Calculated properties

formula, symmetry, system, functional, remark, result
amorphous oxide with a metal composition of In:Ga:Zn = 2:3:1, -, "O atom (bonded to 2 In and 1 Ga; 2.71 Å from the defect) at an O vacancy holding one H (charge +1; as H on metal; the missing O was bonded to 1 In, 2 Ga and 1 Zn; nearest metals Ga at 1.8 Å, Zn at 2.2 Å, In at 2.4 Å, Ga at 3.1 Å and Zn at 3.5 Å)", LAK on r2SCAN geometries, such values missed their lab check; a learned potential made the glass; includes a lasting rearrangement of the glass, quadrupole coupling C_Q of ¹⁷O 4.55 MHz
wurtzite-structure ZnO with 25% of its cation sites occupied by Cd, -, "(0001) film, -3% biaxial strain, one Zn36Cd12O48 SQS", r2SCAN+rVV10, -, effective coordination number of Zn 4.0; mean bond length of Zn 1.956 Å; effective coordination number of Cd 4.0; mean bond length of Cd 2.160 Å; effective coordination number of O 3.8; mean bond length of O 1.987 Å
AlCl3 on Al-terminated Al3Ta(110) with a preadsorbed CH3O density of 8.6 × 10¹⁴ cm⁻², -, 1.4 nm² of surface per periodic cell, rev-vdW-DF2, the surface itself rearranges; the layer rearranges into a lower form than its reference; it may split as it lands, net Bader charge on the adsorbate -0.02 e; work function change on adsorption 0.59 eV; highest harmonic wavenumber of the adsorbate 570 cm-1
carbon, "Fd-3m, #227", "vanadium substitutional, charge -1, spin 1, about Td symmetry, nucleus: C with 4 C at 1.53 to 1.55 Å, 4.38 Å from the atom with the most spin, mean of 12 alike", HSE06 hybrid DFT, -, isotropic ¹³C hyperfine coupling a 0.64 MHz; axial ¹³C hyperfine coupling b (A∥ = a + 2b) 0.22 MHz; net spin on the atom (in its Voronoi cell) 0.000 electrons
a-HfO2 with F coverage of 6.7 nm⁻², -, "Cl atom (bonded to Hf, and to Hf of the surface) of intact adsorbed HfCl4, coverage = 0.84/nm2", HSE06 ΔSCF on r2SCAN+rVV10 geometries, "not checked against measurements; one small patch, and a learned potential made the glass; the surface is metastable, as it has a lower form; a bond of the surface opens", core-level Cl 2p3/2 binding-energy shift (relative to Cl bonded to Hf in gaseous HfCl4) -1.91 eV
"SrTiO3 (perovskite, 8 f.u. cell, 1 Ca in place of Sr, 1 Hf in place of Ti)", -, "SQS, no configurational averaging, zero stress, space group: P1", r2SCAN+rVV10, not checked against measurements, effective coordination number of Ca 9.1; largest displacement of Ca from its ideal site 0.22 Å; mean bond length of Ti 1.948 Å; shortest bond of Ti 1.873 Å; effective coordination number of Ti 5.8; largest displacement of Ti from its ideal site 0.13 Å
"monolayer of Ga2SSe2 adopting the α-In2Se3 structure, layer sequence Se–Ga–S–Ga–Se from top to bottom", -, "relaxed from a polar start, tetrahedral metal below and octahedral metal above", HSE06 on r2SCAN+rVV10 geometries, not checked against measurements, computed band gap 2.2 eV
pristine molybdenum (110) substrate, -, "surface Mo atom (bonded to 10 Mo, and to Cl of the adsorbate; level with the adsorbate-free surface's top heavy atom; one of 3 alike) beside reacted SiH3Cl (split into SiH2 (on Mo), H (on Mo) and Cl (on Mo)), coverage = 0.89/nm2", RPBE ΔSCF on r2SCAN+rVV10 geometries, "its lab check passed, but had no case like this; other products may be lower", "core-level Mo 3d5/2 binding energy (from the Fermi level, calibrated to one measured line) 227.71 eV; core-level Mo 3d5/2 binding-energy shift (relative to the substrate's own line) -0.18 eV"